[r2SCAN+rVV10 with HSE06 band edges] Pb(001) on ZrSiO4(101) (zircon structure): Schottky barrier Φn = 2.46 eV
[r2SCAN with HSE06 band edges] crystalline TaTiN2 on a-ZrO2 (remark: a learned potential made the glass; doubtful): Schottky barrier Φp = 4.275 eV
[r2SCAN+rVV10 with HSE06 band edges] cubic Li3NbO4(100) with a tetragonal Ba3In2O6(001) overlayer: valence-band offset (Ba3In2O6 minus Li3NbO4) = 1.36 eV, conduction-band offset (Ba3In2O6 minus Li3NbO4) = -2.01 eV
[r2SCAN+rVV10] Mg(0001)/TiN(110): separation work = 2.23 J/m2, effective work of adhesion min(W_sep, 2γ_metal) = 1.33 J/m2, Young–Dupré contact angle = 0 deg, separation between the metal and substrate slabs = 1.91 Å
[r2SCAN+rVV10] hexagonal Pd2Si(10-10) on monoclinic LuNbO4(110) (remark: this method failed a lab check: work of separation): ideal work of separation (W_sep) = 1.04 J/m2
[HSE06 with spin–orbit coupling] GaP0.625As0.375/AlP0.3125As0.6875, pseudomorphic on GaP0.625As0.375(110): conduction-band offset (AlP0.3125As0.6875 minus GaP0.625As0.375) = -0.562 eV, valence-band offset (GaP0.625As0.375 minus AlP0.3125As0.6875) = 0.333 eV, calculated bandgap of GaP0.625As0.375 = 2.042 eV, calculated bandgap of AlP0.3125As0.6875 = 1.814 eV
[r2SCAN+rVV10 with HSE06 band edges] P4/mmm CoPt(001) on P4/nmm BaHfN2(001) (remark: this method failed a lab check: a barrier's change between two metals on one substrate): Schottky barrier Φn = 1.80 eV, Schottky barrier Φp = 0.34 eV
[r2SCAN+rVV10 with HSE06 band edges] cubic TiW(111) [bcc (111)] on a rhombohedral KNdTe2(0001) substrate (remark: this method failed a lab check: a barrier's change between two metals on one substrate; 4f levels left out): Schottky barrier Φn = 0.15 eV, Schottky barrier Φp = 1.44 eV
[r2SCAN] crystalline TaZr on amorphous HfO2 with 4.5 O/nm² between them (remark: a learned potential made the glass): vacuum work function of the electrode cleaved from the insulator = 4.325 eV, unrelaxed work of adhesion = 3.581 J/m2
[r2SCAN] crystalline HfYN2 on amorphous Al2O3 (remark: a learned potential made the glass): vacuum work function of the electrode cleaved from the insulator = 2.419 eV, unrelaxed work of adhesion = 1.901 J/m2
[r2SCAN] crystalline W on a-HfSiO4, interfacial oxygen 7 nm⁻² (remark: a learned potential made the glass; this method failed its lab check): metal gate effective work function = 4.582 eV
[r2SCAN with HSE06 band edges] LaTi on a-HfSiO4 (remark: a learned potential made the glass; doubtful): Schottky barrier Φp = 5.125 eV
[r2SCAN with HSE06 band edges] Sc3Si5/Ge(001) contact: Schottky barrier Φn = 0.21 eV, Schottky barrier Φp = 0.44 eV
[r2SCAN+rVV10] Ga(010)/Li2SiO3(100) (remark: this method failed a lab check: a work of adhesion's change between two substrates): separation work = 0.26 J/m2, effective work of adhesion min(W_sep, 2γ_metal) = 0.26 J/m2, Young–Dupré contact angle = 143 deg
[r2SCAN with HSE06 band edges] crystalline MoAlN2 on a-HfO2, interfacial oxygen 2 nm⁻² (remark: a learned potential made the glass; doubtful): Schottky barrier Φp = 3.845 eV
[r2SCAN with HSE06 band edges] AuGa/GaN(000-1) contact (remark: this method failed its lab check): Schottky barrier Φn = 1.19 eV, Schottky barrier Φp = 1.97 eV
[r2SCAN+rVV10] cubic CoSi(110) on cubic CsAu(110): minimum atom–atom distance between film and substrate = 2.46 Å, dipole-induced potential shift at the interface = 2.07 eV
[HSE06] Sb incorporated on Ge or Si sites at the SiO2/Si0.75Ge0.25(001) heterojunction interface, 1.66×10¹⁴/cm² (remark: the reference site may not be converged; an idealized interface; this method failed its lab check): interfacial segregation energy relative to bulk Si0.75Ge0.25 = 0.15 eV
[r2SCAN] ZrRh3/c-BN(001) contact: specific interface energy γi = 3.73 J/m2
[r2SCAN+rVV10] Pb(001) on NiSi2(111) (fluorite structure): separation work = 1.22 J/m2, effective work of adhesion min(W_sep, 2γ_metal) = 0.93 J/m2, Young–Dupré contact angle = 0 deg, separation between the metal and substrate slabs = 2.35 Å
[r2SCAN+rVV10 with HSE06 band edges] tetragonal Ga2AsP(112) [zincblende (110)] with a tetragonal HfSiO4(101) overlayer: valence-band offset (HfSiO4 minus Ga2AsP) = -2.42 eV, conduction-band offset (HfSiO4 minus Ga2AsP) = 3.11 eV
[r2SCAN+rVV10] TiN(001) on SiC(110) (zinc blende structure): separation between the metal and substrate slabs = 2.23 Å
[r2SCAN] GaN channel with an a-In0.5Y0.5O1.29N0.14 dielectric (remark: a learned potential made the glass): volumetric mass density of the gate dielectric = 5.653 g/cc, insulator ε∞ = 4.212
[r2SCAN with HSE06 band edges] IrRh on a-Al2O3 (remark: a learned potential made the glass; doubtful): Schottky barrier Φp = 3.469 eV